Calculations on the reaction cyclo[C(CH3)(SiH3)CHCHCHCH]* → cyclo[C(CH3)(SiH2)CHCHCHCH]* + H* on Si-terminated HfSi(210) (axes b < c < a) with rev-vdW-DF2 yield a Si-H distance in the transition state (breaking bond) of 2.11 Å, a magnitude of the transition state's imaginary frequency (rigid slab) of 630 cm-1, a net Bader charge on the adsorbate in the transition state of -1.74 e and a zero-point correction to the forward barrier of -0.12 eV.
With DD-PBE0 on HSE06 geometries, we obtain for the F-Y pair (FO–YHf) in hafnon (hafnium orthosilicate) (charge +1, spin 1/2, about Cs symmetry, nucleus: Hf with 8 O at 2.04 to 2.27 Å, 2.27 Å from the atom with the most spin) (remark: the isotropic part lacks core polarization) an isotropic ¹⁷⁷Hf hyperfine coupling a of -10.3 MHz and an axial ¹⁷⁷Hf hyperfine coupling b (A∥ = a + 2b) of -0.57 MHz.
With RPBE on r2SCAN geometries, we obtain for Li on Hf's site in HfB2 (P6/mmm) (rich limits set by the pure elements or spontaneous vacancies, ignoring other compounds) (remark: not checked against measurements; may not be converged with the cell's size) a solution energy (Hf-rich, Li from bulk Li) of 2.44 eV and a solution energy (B-rich, Li from bulk Li) of -0.49 eV.
With DD-PBE0 on HSE06 geometries, we obtain for the Be-In pair (BeGa–InGa) in beta-gallium(III) oxide (charge 0, spin 1/2, on the Ga site with 4 O at a mean 1.84 Å and the Ga site with 6 O at a mean 2.00 Å, about C1 symmetry, nucleus: In with 6 O at 2.06 to 2.22 Å, part of the defect, 2.22 Å from the atom with the most spin) (remark: the isotropic part lacks core polarization) an isotropic ¹¹⁵In hyperfine coupling a of -75.1 MHz and an axial ¹¹⁵In hyperfine coupling b (A∥ = a + 2b) of -3.01 MHz.
Calculations on gaseous PtH(GeH3)(CH3)2 with ωB97X-D3(BJ) (remark: a species has a lower, rearranged form) yield a dipole moment of 0.96 D.
Calculations on H on the Sb site (HSb) in gallium antimonide (uncharged defect, hydrogen relaxed away from the ideal site, effectively an interstitial with an adjacent vacancy) with r2SCAN + T-matrix (remark: not checked against measurements; rough, as an atom is too loosely held to be harmonic) yield a lowest resonant phonon-scattering frequency (sharp or broad, from the scattering phase shifts) of 1.2 THz.
Calculations on a Ga atom (neighbours O at 1.85, 1.87, 1.99 and 2.26 Å; H at 1.57 Å; nearest metal Ga at 3.12 Å; 1.57 Å from the defect) at an O vacancy holding one H (charge -1; as H on metal; the missing O was bonded to 1 In, 2 Ga and 1 Zn; nearest metals Ga at 1.8 Å, Ga at 2.2 Å, In at 2.5 Å, Ga at 3.0 Å and Zn at 3.2 Å) in amorphous indium gallium zinc oxide with an atomic ratio of In:Ga:Zn = 3:2:1 with DFT (r2SCAN) (remark: such values missed their lab check; a learned potential made the glass; it may ionize in a larger cell; metals trap two of the electrons, and in HSE06 such forms are almost never as stable as charge +1; includes a lasting rearrangement of the glass) yield a quadrupole coupling C_Q of ⁷¹Ga of 21.7 MHz and a field-gradient asymmetry η of 0.84.
With LC-ωPBE-D3(BJ)/SMD//B3LYP-D4, we obtain for the aqueous cleavage of the Hf-O bond of HfF3-OSi(OH)3 (a cluster model of a silicate of Hf) by water (3 further explicit waters, in pure water, hydrolysis) (remark: this method missed its lab check; the change with temperature is unreliable; the metal has fewer neighbors than in many solids, so may react far more easily than its film; the metal may hold too few waters; ωB97M-V's barriers on metals are below measured ones; forms with a further bridge, which can be much lower, were left out) a log10 of the Eyring rate per bond in s⁻¹ (80 °C, in pure water) of 3.6 and a log10 of the Eyring rate per bond in s⁻¹ (160 °C, in pure water) of 5.2.
Calculations on a surface Hf atom (bonded to 5 O and F; 4.0 Å below the adsorbate-free surface's top heavy atom) beside reacted SiCl4 (split into Cl3Si (on O) and Cl (on Hf)) on F/a-HfO<sub>2</sub> at 6.7 F atoms nm⁻² (adsorption density 0.84 nm⁻²) with r2SCAN+rVV10 (remark: one small patch, and a learned potential made the glass; the surface is metastable, as it has a lower form; other products may be lower) yield a shortest bond length Hf-O of 2.03 Å, a longest bond length Hf-O of 2.15 Å and a bond length Hf-F of 2.16 Å.
With rev-vdW-DF2, we obtain for dissociation of Al(acac)(CH<sub>3</sub>)<sub>2</sub>* into Al(CH<sub>3</sub>)<sub>2</sub>* and acac* (acac = acetylacetonate) at Ni(111) (acac: acetylacetonate) (remark: DFT didn't follow the whole path) a Al-O distance in the transition state (breaking bond) of 2.65 Å, a magnitude of the transition state's imaginary frequency (rigid slab) of 92 cm-1, a net Bader charge on the adsorbate in the transition state of -0.16 e and a zero-point correction to the forward barrier of -0.04 eV.
With r2SCAN+rVV10, we obtain for a Cl atom (bonded to In of the surface) of the adsorbed product of the step MoO2Cl2 → MoO2Cl* + Cl* on bare InAs(110) surface (adsorption density 0.64 nm⁻²) (remark: the product may have lower forms) a bond length Cl-In (to the surface) of 2.38 Å and a height above the adsorbate-free surface's top heavy atom of 1.6 Å.
Calculations on a Ga atom (neighbours O at 1.83, 1.83 and 1.91 Å; nearest metal In at 2.97 Å; 1.81 Å from the defect) with the most spin in its sphere at an O vacancy with one H 3.2 Å away (charge 0; as H on metal; the missing O was bonded to 2 Ga and 1 Zn; the metals nearest to the vacant site are Ga at 1.8 Å, In at 1.9 Å, Zn at 1.9 Å, Ga at 3.2 Å and Ga at 3.3 Å) in amorphous indium gallium zinc oxide with an atomic ratio of In:Ga:Zn = 2:1:1 with DFT (r2SCAN) (remark: not checked against measurements; a learned potential made the glass; this method's Ga and In couplings were 30 to 70% too small in two measured radicals; the isotropic part lacks core polarization; this form is never the stable one in HSE06) yield an isotropic ⁶⁹Ga hyperfine coupling of 1645 MHz, a principal ⁶⁹Ga hyperfine value (smallest in size) of 1580 MHz, a principal ⁶⁹Ga hyperfine value (middle in size) of 1581 MHz and a principal ⁶⁹Ga hyperfine value (largest in size) of 1774 MHz.
Calculations on zinc- and hafnium-codoped wurtzite GaN, with 16.7% and 16.7% of cation sites occupied, respectively ((0001) film, 0% biaxial strain, one Ga<sub>32</sub>Zn<sub>8</sub>Hf<sub>8</sub>N<sub>48</sub> SQS, lowest-barrier unconstrained switching path found, 48 f.u.) with HSE06 on r2SCAN+rVV10 geometries (remark: not checked against measurements) yield a switching barrier of 88.3 meV per formula unit.
With HSE06 ΔSCF, we obtain for an O atom (bonded to 2 Hf at 2.06 to 2.36 Å and 2 Zr at 2.14 to 2.28 Å; 2.4 Å from the defect's centre; 5.4 Å into the orthorhombic Hf0.5Zr0.5O2 from the interface) at an O vacancy (charge +1; spin moment 1 μB; 4.5 Å into the orthorhombic Hf0.5Zr0.5O2 from the interface) in a stack of orthorhombic-phase (100) Hf<sub>0.5</sub>Zr<sub>0.5</sub>O<sub>2</sub> on top of a-SiO<sub>2</sub> (remark: atoms' shifts narrowly missed their lab check; one small model of the interface; the alloy is an ordered stand-in; the mean of any spin-split line) a core-level O 1s binding-energy shift (relative to the same atom without the defect) of 0.24 eV.
With HSE06-D3(BJ)//r2SCAN+rVV10, we obtain for the reaction H2S(g) → SH* + H* (dissociative adsorption; SH goes to the Ga atom and H to the As atom) at two top atoms that face each other across a trough (bare Ga and bare As) on clean (110) surface of GaAs (1.35 nm² surface cell) (remark: not checked against measurements) an adsorption energy before reaction (negative if bound) of -0.96 eV and a reaction energy (from the separated reactants to the product) of -0.76 eV.
Calculations on the reaction N-AlEt2* + NH2 → N-AlEt(CH2CH2)* + NH3 (hydrogen abstraction by a radical; following N-H* + AlEt3 → N-AlEt2* + C2H6; the grafted Al is bonded to one N and one NH2 of the surface) on AlN(10-10), with one NH2 on each top Al and one H on each top N (0.93 nm² cell) with transition-state theory on RPBE//r2SCAN+rVV10 (remark: not checked against measurements) yield a log10 of the rate of crossing the barrier in s⁻¹ (from the gas at 1 Torr, per free site, 100 °C) of 2.9, a log10 of the rate of crossing the barrier in s⁻¹ (from the gas at 1 Torr, per free site, 200 °C) of 3.0, a log10 of the rate of crossing the barrier in s⁻¹ (from the gas at 1 Torr, per free site, 300 °C) of 3.1 and a log10 of the rate of crossing the barrier in s⁻¹ (from the gas at 1 Torr, per free site, 400 °C) of 3.2.